{"compound": "ordered Si₀.₅Ge₀.₅", "space_group": "No. 40", "system": "+1% uniaxial deformation along [010]", "method": "GGA-PBEsol", "minimum optical phonon frequency ω_min at the Γ point (imaginary modes negative) [cm-1]": 64.73}
{"compound": "SrCdZnAs₂", "space_group": "No. 156", "system": "(0001) biaxial strain, ε = +1%", "method": "GGA-PBEsol", "minimum optical phonon frequency ω_min at the Γ point (imaginary modes negative) [cm-1]": 55.14}
{"compound": "LiAg₃Cl₄", "space_group": "No. 215", "method": "PET-OMat-S (machine-learned potential)", "minimum optical phonon frequency ω_min at the Γ point (imaginary modes negative) [cm-1]": 25.26}
{"compound": "Al4AsP3", "space_group": "P-43m", "system": "+0.75% biaxial strain in the (111) plane", "method": "GGA-PBEsol", "minimum optical phonon frequency ω_min at the Γ point (imaginary modes negative) [cm-1]": 115.1}
{"compound": "Ga₆As₂PSb₃", "space_group": "No. 157", "system": "cell parameters taken from Al₆As₂PSb₃", "method": "GGA-PBE", "minimum optical phonon frequency ω_min at the Γ point (imaginary modes negative) [cm-1]": 47.00}
{"compound": "Sc₂O₂Se", "space_group": "No. 139", "method": "AM05", "minimum optical phonon frequency ω_min at the Γ point (imaginary modes negative) [cm-1]": 28.80}
{"compound": "h-MgO", "system": "(112̄0) biaxial strain, ε = -0.8%", "method": "rigid-ion Morse (force field)", "minimum optical phonon frequency ω_min at the Γ point (imaginary modes negative) [cm-1]": 256.4}
{"compound": "LaIr₃Si₂", "space_group": "No. 191", "method": "vdW-DF", "minimum optical phonon frequency ω_min at the Γ point (imaginary modes negative) [cm-1]": 59.96}
{"compound": "WS₂", "system": "two-dimensional crystal, biaxially strained in plane by +1.5%", "method": "GGA-PBE", "minimum optical phonon frequency ω_min at the Γ point (imaginary modes negative) [cm-1]": 283.6}
{"compound": "Lu₃C₂I", "space_group": "No. 164", "method": "PET-OMAD-S (machine-learned potential)", "minimum optical phonon frequency ω_min at the Γ point (imaginary modes negative) [cm-1]": 62.00}
{"compound": "trigonal Te", "system": "6 GPa", "method": "r²SCAN+D3(BJ)", "minimum optical phonon frequency ω_min at the Γ point (imaginary modes negative) [cm-1]": 90.04}
{"compound": "Cd4SeTe3", "space_group": "P3m1", "system": "+1% biaxial strain in the (0001) plane", "method": "bond-order (force field)", "minimum optical phonon frequency ω_min at the Γ point (imaginary modes negative) [cm-1]": 34.18}
{"compound": "ordered Cd₀.₅Zn₀.₅Te", "space_group": "No. 156", "system": "(0001) biaxial strain, ε = +3%", "method": "bond-order (force field)", "minimum optical phonon frequency ω_min at the Γ point (imaginary modes negative) [cm-1]": 62.86}
{"compound": "ordered W₀.₅Mo₀.₅SSe", "space_group": "No. 8", "system": "+3.6% shear deformation between [010] and [001]", "method": "r²SCAN+D3(BJ)", "minimum optical phonon frequency ω_min at the Γ point (imaginary modes negative) [cm-1]": 119.5, "one-third of the trace of the high-frequency dielectric tensor": 12.10, "static refractive index n(0) averaged over directions": 3.478}
{"compound": "B2 AuCd", "space_group": "No. 221", "system": "(001) biaxial strain, ε = +1.6%", "method": "revPBE", "minimum optical phonon frequency ω_min at the Γ point (imaginary modes negative) [cm-1]": 113.8}
{"compound": "6H-Ba₄Ta₂O₉", "space_group": "No. 176", "method": "PET-OMAD-S (machine-learned potential)", "minimum optical phonon frequency ω_min at the Γ point (imaginary modes negative) [cm-1]": 34.52}
{"compound": "CaCo₂PAs", "space_group": "No. 107", "method": "MACE-MPA-0 (machine-learned potential)", "remark": "doubtful: it relaxed to a cell whose proportions differ from the given one's by over 8%", "minimum optical phonon frequency ω_min at the Γ point (imaginary modes negative) [cm-1]": 136.4}
{"compound": "WMoN2", "space_group": "P-3m1", "method": "SevenNet-l3i5 (machine-learned potential)", "minimum optical phonon frequency ω_min at the Γ point (imaginary modes negative) [cm-1]": -101.6}
{"compound": "WIrO₄", "space_group": "No. 65", "method": "PET-OMat-S (machine-learned potential)", "remark": "doubtful: it relaxed to a cell whose proportions differ from the given one's by over 8%", "minimum optical phonon frequency ω_min at the Γ point (imaginary modes negative) [cm-1]": 136.1}
{"compound": "In4PAs3", "space_group": "Pmm2", "method": "PET-OMat-S (machine-learned potential)", "minimum optical phonon frequency ω_min at the Γ point (imaginary modes negative) [cm-1]": 49.63}
{"compound": "Co₂IrNiAs₂", "space_group": "No. 189", "method": "PET-OMat-S (machine-learned potential)", "minimum optical phonon frequency ω_min at the Γ point (imaginary modes negative) [cm-1]": -30.08}
{"compound": "PbSb2O6-type SrSb₂O₆", "method": "r²SCAN", "minimum optical phonon frequency ω_min at the Γ point (imaginary modes negative) [cm-1]": 126.8, "one-third of the trace of the high-frequency dielectric tensor": 3.238, "static refractive index n(0) averaged over directions": 1.800, "optical anisotropy Δn (ne − no)": -0.168}
{"compound": "half-Heusler NiMnSb", "space_group": "No. 216", "method": "r²SCAN", "minimum optical phonon frequency ω_min at the Γ point (imaginary modes negative) [cm-1]": 180.7}
{"compound": "In₂Ga₃AuAs₆", "space_group": "No. 156", "method": "PET-OMAD-S (machine-learned potential)", "minimum optical phonon frequency ω_min at the Γ point (imaginary modes negative) [cm-1]": 22.23}